Calculated properties

GaSc$_{2}$N$_{3}$ [Immm, no. 71] by rVV10 (remark: doubtful: it includes the strain energy of another functional's geometry) → formation energy from the elements -1.32 eV per atom